DFT results

Formula, Symmetry, System, Functional, Remark, Result
KAg2TlSe2, "P-3m1, no. 164", -, GGA-PBEsol, -, elastic constant C44 14.85 GPa; Poisson's ratio (Hill average) 0.300; longitudinal speed of sound in a polycrystal 2.958 km/s; transverse speed of sound in a polycrystal 1.582 km/s; elastic Debye temperature 178.2 K
NbMnGa, "I4mm, no. 107", -, GGA-PBEsol, -, density 8.572 g/cm³; mean distance to the nearest neighbour 2.566 Å; lattice constant a 3.065 Å; lattice constant c 8.972 Å; mean distance from the Nb site to its 14 nearest neighbours 2.821 Å
MgPt6Ga, "P4/mmm, no. 123", -, r²SCAN, -, volume 15 Å³ per atom
MgZn5Se6, R3, -, MACE-MPA-0 (machine-learned potential), -, volume 24 Å³ per atom
Mo2TiS6, "P-31m, no. 162", on the lattice of Hf2TiS6, DFT-LDA, -, density of states within about 0.2 eV of the Fermi level 0.916 states/eV per atom; largest spin moment on one atom 0.000 μB
URh2Ge2, "I4/mmm, no. 139", -, HSE, -, formation energy -1.0 eV per atom
Nb3VO10, "P1, no. 1", -, HSE, -, computed smallest direct gap 3.538 eV
Ni2SiGe, "Fm-3m, no. 225", at 12 GPa, SCAN, -, density of states within about 0.2 eV of the Fermi level 0.287 states/eV per atom; mean Fermi velocity 7.010 10⁵ m/s
Li2AgP, Cmcm, -, GGA-PBEsol, -, formation energy -0.5 eV per atom
C8H5FN2O6, "P-1, no. 2", -, r2SCAN+D3(BJ), doubtful, hole mass (harmonic mean over directions) 7.887 m_e
V3AlN, "Cmcm, no. 63", on the lattice of V3GaN, GGA-PBEsol, -, density of states within about 0.2 eV of the Fermi level 0.830 states/eV per atom
FePt6Ni, P4/mmm, +1% biaxial strain in the (001) plane, GGA-PBEsol, -, magnetic moment 0.6 μB per atom